Computed values

At the optB88-vdW//rev-vdW-DF2 level, MoH2Cp2 adsorbed on Mo(110) precovered with 6.8 O per nm² (1.75 nm² cell) (remark: the same calculation in rev-vdW-DF2 missed its lab check on clean surfaces; an adsorbate's ring lies on the surface, and has nearly left its metal; an adsorbed state may be short-lived; it may split as it lands) shows a change in adsorption energy from the clean surface (positive if weaker) of 0.68 eV.
According to r²SCAN, one extra Sn atom in Ta5N6 (P63/mcm, No. 193) (having taken the site of one Ta, which it pushed off) has a Bader charge of Sn of 2.23 e, a magnetic moment of Sn of 0 μB, a relaxation volume of 13.0 Å³ and a shortest Sn-N distance of 2.09 Å.
According to PBEsol on HSE06 geometries, a Zr–Ge defect pair (Zr(Al)–Ge(Al)) in 2H-AlN (charge +1, spin 1/2, about Cs symmetry, nucleus: Ge with 4 N at 1.85 to 1.89 Å, part of the defect, 3.35 Å from the atom with the most spin) (remark: this charge is never the stable one; the isotropic part lacks core polarization) has an isotropic ⁷³Ge hyperfine coupling a of -71.7 MHz and an axial ⁷³Ge hyperfine coupling b (A∥ = a + 2b) of -0.99 MHz.
At the rev-vdW-DF2//r2SCAN+rVV10 level, the etch step F(g) → F (on the site's own Ge), with the surface's Ge-F parted, and Si-F formed (the first reaction of F• near the Ge-Si back bond of (*Si)GeF3; once the site has reacted with 2 F2) on Si0.5Ge0.5(100) (2×1) reconstruction with one F on each atom of the dimers (at a site where one Ge atom starts bonded to F at 1.70, F at 1.74, F at 1.75, Si at 2.38 Å, 1.22 nm² cell) (remark: not checked against measurements; its electronic state is in doubt; one random arrangement of the alloy) shows a reaction energy (from the separated reactants to the product) of -3.86 eV.
According to harmonic transition-state theory on rev-vdW-DF2, bond scission in Mo(NH)(PF3)3* to give Mo(NH)(PF3)2* and PF3* on a β-Mo2N(001) slab terminated by Mo and N atoms (remark: this method missed its lab check on barriers; only an estimate, as no saddle converged) has a log10 of the forward rate constant in s⁻¹ (200 °C) of 13.0, a log10 of the forward rate constant in s⁻¹ (300 °C) of 13.0, a log10 of the forward rate constant in s⁻¹ (400 °C) of 12.9 and a log10 of the backward rate constant in s⁻¹ (300 °C, per site at unit coverages) of 12.6.
According to r²SCAN, an O atom (bonded to 3 Ga; 2.59 Å from the defect) (the higher in coupling of 2 such) at an O vacancy holding one H (charge -1; as H on metal; the missing O was bonded to 3 Ga; nearest metals Ga at 1.9 Å, Ga at 2.0 Å, Ga at 2.2 Å, Ga at 3.0 Å and Ga at 3.2 Å) in Ga2O3 in the amorphous phase (remark: such values missed their lab check; a learned potential made the glass; metals trap two of the electrons) has a quadrupole coupling C_Q of ¹⁷O of 5.53 MHz and a field-gradient asymmetry η of 0.61.
At the PBEsol on HSE06 geometries level, Ru on Si's site in 4H-SiC (P63mc) (4H polytype, charge +1, spin 1/2, on the hexagonal site of Si, about C1 symmetry, nucleus: Si with 4 C at 1.88 to 1.90 Å, 3.12 Å from the atom with the most spin) (remark: sensitive to the k-mesh; the isotropic part lacks core polarization) shows an isotropic ²⁹Si hyperfine coupling a of -7.17 MHz and an axial ²⁹Si hyperfine coupling b (A∥ = a + 2b) of -3.65 MHz.
According to LAK on r2SCAN geometries, an In atom (neighbours O at 2.09, 2.09, 2.11, 2.15 and 2.29 Å; nearest metal Zn at 3.10 Å; 4.93 Å from the defect) at an O vacancy holding one H (charge 0; as H on metal; the missing O was bonded to 3 In; nearest metals In at 2.0 Å, In at 2.2 Å, In at 2.3 Å, Zn at 3.1 Å and In at 3.1 Å) in InGaZnO4 in the amorphous phase (remark: a learned potential made the glass; the structure isn't a minimum in HSE06; it may ionize in a larger cell; this form is never the stable one in HSE06) has a net s spin on the atom (in its PAW sphere) of 0.003 electrons, a net p spin on the atom (in its PAW sphere) of 0.000 electrons and a net d spin on the atom (in its PAW sphere) of 0.000 electrons.
At the harmonic transition-state theory on rev-vdW-DF2 level, Me-amd* + BH2* formation from BH2N(C(CH3)(NCH3))(CH3)* on a (111)-oriented Ni surface (Me-amd: N,N'-dimethylacetamidinate) (remark: this method missed its lab check on barriers; a lower, chelated state may have been missed) shows a log10 of the forward rate constant in s⁻¹ (200 °C) of 4.5, a log10 of the forward rate constant in s⁻¹ (300 °C) of 6.1 and a log10 of the forward rate constant in s⁻¹ (400 °C) of 7.2.
At the DD-PBE0 on HSE06 geometries level, Al on Y's site next to Zr on Y's site in cubic Y2O3 (Ia-3) (charge 0, spin 1/2, on the Y site with 6 O at a mean 2.28 Å and the Y site with 6 O at a mean 2.28 Å, about C1 symmetry, nucleus: Al with 4 O at 1.82 to 1.86 Å, part of the defect, 3.26 Å from the atom with the most spin) shows a quadrupole coupling eQVzz/h of ²⁷Al of -10.6 MHz and a net spin on the atom (in its Voronoi cell) of 0.008 electrons.
According to RPBE ΔSCF on r2SCAN+rVV10 geometries, an F atom (bonded to C; one of 6 alike) of intact adsorbed hexafluoroacetylacetone (enol) on bare Pt(111) (coverage 0.94 per nm²) (remark: not checked against measurements) has a core-level F 1s binding-energy shift (relative to F bonded to C in gaseous Hhfac, a mean over 6 such atoms, after adding the adsorbate-free surface's work function) of -1.95 eV.
According to transition-state theory on RPBE with PBEsol's prefactor, a single Rh adatom on Rh(111) with Mn in a quarter of its top layer (remark: not checked against measurements; the program warned about an electronic state; the added element's arrangement is assumed) has a rate per path of hopping in the easiest direction (25 °C) of 2.7e+09 s⁻¹, a rate per path of hopping in the easiest direction (100 °C) of 9.9e+09 s⁻¹ and a rate per path of hopping in the easiest direction (250 °C) of 4.4e+10 s⁻¹.
At the rev-vdW-DF2 on r2SCAN+rVV10 geometries level, one H atom on free-standing monolayer h-BN with a four-atom hole (one B and its three neighbours) (remark: barely checked against measurements) shows a binding energy (at its deepest site, against the free atom, positive if bound) of 1.68 eV, an energy relative to ½ H2 (at its deepest site) of 0.74 eV and an energy relative to an adatom on the pristine sheet (at its deepest site) of -1.61 eV.
At the HSE06-D3(BJ)//r2SCAN+rVV10 level, the reaction O-H* + O-InCl2* → (O)2InCl* + HCl (later ligand exchange; following O-H* + InCl3 → O-InCl2* + HCl; the grafted In is bonded to one O and one OH of the surface) on amorphous SiO2 with 4.1 OH per nm² (1.45 nm² cell) (remark: one patch of a glass that a learned potential made; the saddle may be that of another motion) shows a calculated gap of the thin slab with its surface states (at the transition state) of 6.05 eV.
At the r2SCAN with half a core hole level, a hydroxyl's O at interstitial H (charge +1) in amorphous In-Ga-Zn oxide (In:Ga:Zn = 2:2:1) (remark: such values missed their lab check; a learned potential made the glass; some sites include a lasting rearrangement of the glass) shows a centroid of the O K-edge absorption (over 528 to 548 eV, with 1 eV broadening, calibrated to ZnO's measured peak, mean over the 3 sites where it's bonded to 2 In and 1 Ga) of 539.99 eV, a centroid of the O K-edge absorption (over 528 to 548 eV, with 1 eV broadening, calibrated to ZnO's measured peak, mean over the 4 sites where it's bonded to 2 In and 1 Zn) of 539.99 eV, a centroid of the O K-edge absorption (over 528 to 548 eV, with 1 eV broadening, calibrated to ZnO's measured peak, mean over the 4 sites where it's bonded to 3 In) of 539.85 eV, a centroid of the O K-edge absorption (over 528 to 548 eV, with 1 eV broadening, calibrated to ZnO's measured peak, mean over the 5 sites where it's bonded to 1 In and 1 Ga) of 540.47 eV, a centroid of the O K-edge absorption (over 528 to 548 eV, with 1 eV broadening, calibrated to ZnO's measured peak, mean over the 4 sites where it's bonded to 1 In, 1 Ga and 1 Zn) of 540.08 eV and a centroid of the O K-edge absorption (over 528 to 548 eV, with 1 eV broadening, calibrated to ZnO's measured peak, mean over the 3 sites where it's bonded to 1 In and 1 Zn) of 539.83 eV.
According to transition-state theory on r2SCAN+rVV10, the reaction Ti(NMe2)3* → Ti(NMe2)2* + NMe2* (further dissociation; following Ti(NMe2)4 → Ti(NMe2)3* + NMe2*; the grafted Ti is bonded to three Co of the surface) on bare Co(0001) (0.84 nm² cell) (remark: not checked against measurements) has a log10 of the rate constant of crossing the barrier in s⁻¹ (100 °C) of -4.4, a log10 of the rate constant of crossing the barrier in s⁻¹ (200 °C) of -0.9, a log10 of the rate constant of crossing the barrier in s⁻¹ (300 °C) of 1.4 and a log10 of the rate constant of crossing the barrier in s⁻¹ (400 °C) of 3.0.